| Formula | System | Method | Remark | E$_f$ per adsorbate at 5.0 nm⁻² (average, referenced to CH$_4$(g) and H$_2$(g)) [eV] | E$_f$ per adsorbate at 6.0 nm⁻² (average, referenced to CH$_4$(g) and H$_2$(g)) [eV] |
|---|---|---|---|---|---|
| Cp-covered NiAl(100) surface terminated by Al | slab area 1.0 × 10⁻¹⁴ cm² per cell | r2SCAN+rVV10//rev-vdW-DF2 | not checked against measurements; a forced packing, past saturation | 5.83 | 6.34 |